Simulation summary

compound; space group; method; result
Ba2CoIn; R3m; HSE06 hybrid DFT; "density of states within about 0.2 eV of the Fermi energy 0.879 states/eV per atom; average electron speed at the Fermi level 2.695 10⁵ m/s"
SrYIr₄; No. 216; r2SCAN meta-GGA; "D_calc 14.23 g/cm^3; average nearest-neighbor distance 2.845 angstrom; cell parameter a 7.613 angstrom; average of the 16 shortest interatomic distances from the Sr site 3.192 angstrom"